Calculated properties

Formula & System & Theory & Remark & Result \\
\hline
a single Ti adatom at a close-packed step of Mo(110) & - & transition-state theory on PBEsol with r2SCAN+rVV10's prefactor & the same calculation in r2SCAN+rVV10 missed its lab check on barriers; the prefactor is assumed, and may be tenfold off & interlayer mass-transport rate per path, exchange mechanism, downward, at 25 °C 0.25 s⁻¹; interlayer mass-transport rate per path, exchange mechanism, downward, at 100 °C 110 s⁻¹; interlayer mass-transport rate per path, exchange mechanism, downward, at 250 °C 110000 s⁻¹; interlayer mass-transport rate per path, exchange mechanism, downward, at 400 °C 4.9e+06 s⁻¹ \\
m-hafnium dioxide & interstitial H atom next to Zr incorporated on the Hf sublattice, total magnetic moment 1 μB for q = 0 and 0 μB for q = -1, metastable configuration at q = 0 & HISS & one charge is never the lowest (negative U); one vibration describes it poorly; such barriers missed their lab check, and real ones can be far lower & classical barrier to electron trapping by the defect in charge state 0, from configuration-coordinate curves 0.27 eV; Marcus barrier for conduction-band electron capture by the 0 charge state 0.22 eV \\
shorted metal-ferroelectric-metal structure of Pca2_1 Hf$_{0.5}$Zr$_{0.5}$O$_{2}$(001) with W(110) as top and bottom electrodes & 8 cation planes thick, ordered alloy, bcc W strained to fit the film, abrupt single-domain model, polarization counted from cubic fluorite, with 1 O removed for each outermost cation at its top interface, polarized away from the top interface & PBEsol with a finer k-mesh on r2SCAN+rVV10 geometries & the same calculation in HSE06 missed its lab check & Φ$_{n}$ (P pointing away from the interface) 1.27 eV; electron Schottky barrier height with polarization pointing toward the interface 1.64 eV; hole injection barrier at the electrode from which the polarization points away 2.78 eV; p-type Schottky barrier with polarisation pointing towards the interface 2.42 eV \\
gas-phase reaction Si3H8 + HF → SiH(SiH3)2F + H2 & - & transition-state theory on CCSD(T)//PBE0-D3(BJ) & not checked against measurements; the barrier from the reactants' complex may be much higher & log10 of the effective first-order rate constant in s⁻¹ for 100 Pa of coreactant at 200 °C -12.9; log10 of the effective first-order rate constant in s⁻¹ for 100 Pa of coreactant at 300 °C -10.1; log10 of the effective first-order rate constant in s⁻¹ for 100 Pa of coreactant at 400 °C -8.2 \\